Ta_Si at the Si core of the basal-plane 90° Shockley partial dislocation in SiC in P6$_3$mc (4H polytype, Burgers vector 1/3⟨1-100⟩, line along ⟨11-20⟩, glide plane (0001), core structure: glide set, with the single-period reconstruction, one defect per 12.3 Å of line) was studied in DFT-r2SCAN, where its distance between tantalum and its closest atom in the bulk, charge +1 equals 2.02 angstrom and its Löwdin charge of Ta in the bulk, charge state +1 equals 1.27 e.